HSE06+D3(BJ) run on Pt4SnSe10 (space group P-3m1, No. 164), substitutional Ga impurity at the Sn site (Ga(Sn)), 1/4 substitution finished: N(E) within ~0.4 eV of EF = 0.085 states/eV per atom
DFT-LDA run on Ga4AgAu3Sr2 (space group C222, No. 21), substitutional In impurity at the Au site (In(Au)) (5-fold site), 1/9 substitution finished: N(E) within ~0.4 eV of EF = 0.438 states/eV per atom
WC run on Ba2MoCrO6 (space group Fm-3m) finished: N(E) within ~0.4 eV of EF = 0.258 states/eV per atom, degree of spin polarisation around EF = -73.94 %, maximum atom-resolved spin moment = 2.363 μ_B
GGA-PBEsol run on AgAu4 (space group C2/m, No. 12) finished: N(E) within ~0.4 eV of EF = 0.272 states/eV per atom
GGA-PBEsol run on Co5Pt3Ni6 (space group P3m1), Zn substituting for Ni (site 1 of 6), 5.56% Zn finished: N(E) within ~0.4 eV of EF = 1.188 states/eV per atom, degree of spin polarisation around EF = -61.26 %, M_tot per cell = 38.66 μ_B, maximum atom-resolved spin moment = 1.853 μ_B
r²SCAN run on In4Ag2PdLa (space group R-3m, No. 166) finished: N(E) within ~0.4 eV of EF = 0.404 states/eV per atom
HSE run on C15 Rh2Lu, neutral Lu on the Rh site (Lu(Rh)), 24-site supercell finished: N(E) within ~0.4 eV of EF = 0.595 states/eV per atom
r²SCAN run on Sc2FePt (space group Fm-3m) finished: N(E) within ~0.4 eV of EF = 0.413 states/eV per atom
HSE run on MgY2Pd3Al4 (space group P-4m2) finished: N(E) within ~0.4 eV of EF = 0.481 states/eV per atom
HSE run on Ba7Al4Ge9 (space group Fmm2), neutral Ge vacancy (site 3 of 5), 40-atom cell finished: N(E) within ~0.4 eV of EF = 0.268 states/eV per atom
GGA-PBEsol run on Rh2Pt (space group Pnma), neutral Pt vacancy, 24-atom cell finished: N(E) within ~0.4 eV of EF = 1.527 states/eV per atom
MS1 run on Al3InFe4 (space group Pmmm, No. 47) (remark: doubtful: the cells may be in different spin or electronic states, so their differences needn't come from the stated change) finished: N(E) within ~0.4 eV of EF = 0.399 states/eV per atom, degree of spin polarisation around EF = -48.17 %, maximum atom-resolved spin moment = 1.002 μ_B
GGA-PBEsol run on AgCo3Ir2 (space group Pmm2, No. 25) finished: N(E) within ~0.4 eV of EF = 1.230 states/eV per atom, degree of spin polarisation around EF = -35.60 %, maximum atom-resolved spin moment = 1.703 μ_B
SOGGA run on Ge7C (space group Pm, No. 6), substitutional Ga impurity at the Ge site (Ga(Ge)) (site 3 of 7), 1/28 substitution finished: N(E) within ~0.4 eV of EF = 0.136 states/eV per atom
r2SCAN+D3(BJ)-ATM+SOC run on AlZn2AgLa4 (space group R-3m, No. 166), substitutional Ga impurity at the Al site (Ga(Al)), 1/4 substitution finished: N(E) within ~0.4 eV of EF = 0.902 states/eV per atom
r²SCAN run on ZrCuGa (space group Imm2), neutral Zr vacancy (site 2 of 2), 24-atom cell finished: N(E) within ~0.4 eV of EF = 0.614 states/eV per atom
DFT-LDA run on NbTi2Si2 (space group P4/mbm, No. 127), neutral Nb vacancy (V(Nb)), 30-site supercell finished: N(E) within ~0.4 eV of EF = 0.623 states/eV per atom
HSE run on L12 Rh3Ta, substitutional Sn impurity at the Rh site (Sn(Rh)), 1/24 substitution finished: N(E) within ~0.4 eV of EF = 0.365 states/eV per atom
GGA-PBEsol run on Mg4AuZn3 (space group R-3m), Ag substituting for Au, 1 in 4 finished: N(E) within ~0.4 eV of EF = 0.302 states/eV per atom
HSE run on BiInSc4O (space group P2_1/m, No. 11), neutral O vacancy (V(O)), 28-site supercell finished: N(E) within ~0.4 eV of EF = 0.701 states/eV per atom
HSE run on PdTi8Si2Sb4 (space group C2, No. 5), neutral Si vacancy (V(Si)), 30-site supercell finished: N(E) within ~0.4 eV of EF = 0.636 states/eV per atom
HSE run on Mg17Ba2 (space group R-3m, No. 166), substitutional Sr impurity at the Ba site (Sr(Ba)), 1/4 substitution finished: N(E) within ~0.4 eV of EF = 0.450 states/eV per atom
r²SCAN run on SnV4Ta3 (space group P4/mmm, No. 123), neutral vanadium on the Ta site (site 1 of 3), 32-site supercell finished: N(E) within ~0.4 eV of EF = 1.093 states/eV per atom
r²SCAN run on CrB-type ScSi (space group Cmcm), Ti substituting for Sc, 1 in 14 finished: N(E) within ~0.4 eV of EF = 0.490 states/eV per atom